HSE gives gadolinium scandate (10-11) (space group P63/mmc) (outermost layer a half-occupied layer of Gd, subsurface 2 O, from the bulk band edges) an electron affinity of 0.67 eV.
r²SCAN gives Ca3Ir4Ge4 (1 0 0) (space group I-43m) (outermost layer 2 Ir, subsurface 2 Ge) a work function Φ of 4.91 eV.